DFT results

Task: estimate the vdW-DF3-opt1 result for AgCs2F3 (Immm).
Answer: calculated lowest direct bandgap 2.187 eV